compound & symmetry & case & method & remark & result \\
\hline
Nb$_{5}$Mo & No. 65 & uniaxial [010] strain of -3.6%, laterally clamped & r²SCAN & - & softest optical mode frequency at q = 0 (negative if unstable) 128.3 cm⁻¹ \\
RbKGaF$_{5}$ & No. 47 & - & GGA-PBEsol & - & E$_{f}$ -2.80 eV per atom \\
Li$_{3}$PS$_{4}$ & No. 121 & - & DFT-LDA & doubtful: it includes the strain energy of another functional's geometry & E$_{f}$ -1.02 eV per atom \\
K$_{2}$AgSb & No. 63 & - & HSE & - & cell parameter a 10.55 Å; lattice parameter b 8.368 Å; length of lattice vector c 6.332 Å; density ρ 3.658 g/cm^3; average nearest-neighbor distance ⟨d$_{NN}$⟩ 3.153 Å; avg. distance from K to its 15 NNs 3.929 Å \\
LaInSe$_{2}$ & No. 4 & - & PBE0 & - & Θ$_{D}$ (elastic) 224.7 K \\
Ga$_{2}$STe$_{2}$ & No. 44 & - & r²SCAN & - & mean atomic volume 29.3 Å3/atom \\
La$_{2}$PTe & No. 166 & in the La$_{2}$AsTe lattice & SG4 & - & N(E) within ~0.2 eV of E$_{F}$ 0.444 states/eV per atom; Fermi-surface average of v$_{F}$ 5.159 10⁵ m/s; direction-averaged ω$_{p}$ 3.470 eV; ω$_{p}$ (basal plane) 3.743 eV; intraband plasma frequency ω$_{p}$ (E ∥ c) 2.844 eV; orientation-averaged ρλ product 22.94 10⁻¹⁶ Ω m² \\
ScZnCoGa & No. 216 & - & r²SCAN & without LO-TO splitting & highest optical phonon frequency at Γ 278 cm⁻¹ \\